Calculated properties

Task: estimate the HISS result for oxygen interstitial near the heterointerface of an amorphous HfO2 film on amorphous In2O3 (inside the amorphous In2O3 film, 1.4 Å off interface 1, +2 state bonded to 2 indium and 1 oxygen, -2 state bonded to 4 indium) (remark: one site in one model; shallow levels aren't counted; includes a wider rearrangement of the stack; the defect moves or rebonds away from this site; its depth differs with its charge).
Answer: most stable defect charge state with the Fermi energy at the amorphous In2O3 valence-band edge 2 e and equilibrium charge state at E_F = E_C in a-In2O3 -2 e